{"formula": "Cu3BiSe4", "sg": "Pmn21", "case": "(010) surface, 13.7 Å film", "xc": "HSE", "density of states within about 0.2 eV of the Fermi level [states/eV per atom]": 0.553}
{"formula": "CaO3", "sg": "Aea2", "xc": "MACE-MPA-0 (machine-learned potential)", "formation energy [eV/atom]": -1.6}
{"formula": "K2I3Br", "sg": "C2/m", "xc": "MACE-MPA-0 (machine-learned potential)", "formation energy [eV/atom]": -1.2}
{"formula": "MgFeAlO4", "sg": "Imma", "case": "Cl substituting for O (next to 2 Al, 1 Fe and 1 Mg), 1 in 16", "xc": "GGA-PBEsol", "remark": "doubtful: the cell isn't fully relaxed", "net spin moment of the cell [μB]": 0.043, "largest spin moment on one atom [μB]": 3.876}